crystal; case; functional; remark; mean H-Ta ICOHP (added H bonded to 1 Ta) [eV]; mean H-Ta bond order ICOBI (added H bonded to 1 Ta)
initially bare cubic TaN(100), after adsorbing 1.3 H per nm²; 0.77 nm² cell; r2SCAN+rVV10; "from a provisional projection; the starting surface has a lower form"; -4.01; 0.74